Computed values

1. Ga4Ag2Y3 in C2/m: r2SCAN single-crystal elastic constant C44 53.3 GPa, single-crystal elastic constant C55 42.6 GPa, single-crystal elastic constant C66 57.2 GPa, single-crystal elastic constant C15 -15.4 GPa, single-crystal elastic constant C25 -1.3 GPa, single-crystal elastic constant C35 -17.0 GPa
2. LiAlGe in F-43m: r2SCAN bulk elastic modulus 62 GPa
3. In4Y in Imma: r2SCAN ε_2 at 3 eV excluding the intraband (Drude) term 12, ε_2 at 5 eV excluding the intraband (Drude) term 4.5
4. Zn3Nd2Ge6 in Cmcm: r2SCAN mean imaginary part of the interband dielectric function from 800 to 2500 nm 27
5. NiCoGe2 in Pmc21: r2SCAN worst-axis ρ_0λ 50.8 ×10⁻¹⁶ Ω m²
6. Ta4Sr3O12F2 in R-3m: r2SCAN electron eff. mass (ab plane) 1.1 m0, effective electron mass in the c direction 0.68 m0
7. Sc5GeTe4 in I4/m: r2SCAN (remark: metallic, and in good metals electrons carry most of the heat) Pugh's ratio B/G 1.74, longitudinal speed of sound 4.60 km/s, transverse sound velocity 2.62 km/s, Debye-averaged speed of sound 2.92 km/s, characteristic Debye temperature Θ 298 K, minimum lattice thermal conductivity 0.65 W/(m·K)
8. Sn4Ir3MgLa2 in P-4m2: r2SCAN ε_1 at 633 nm 0.05, imaginary part of the dielectric function at 633 nm 12
9. SrAu3In4 in P4/mmm: r2SCAN bulk elastic modulus 70 GPa
10. Na3LiPu2Se6 in C2/m: r2SCAN+rVV10 opposite-spin valence band edge below the VBM 0.52 eV, opposite-spin CBM relative to the overall CBM 1.46 eV
11. TlUVO6 in C2: r2SCAN ΔE_f -2.59 eV atom⁻¹
12. InCu2Mg in P63/mmc: r2SCAN electric field gradient V_zz at Mg -0.69 ×10²¹ V/m², η_Q(Mg) 0.00, magnitude of the Mg quadrupole coupling constant 3.32 MHz, max. NQR freq. (Mg) 0.995 MHz, electric field gradient V_zz at Cu -1.94 ×10²¹ V/m², η_Q(Cu) 0.00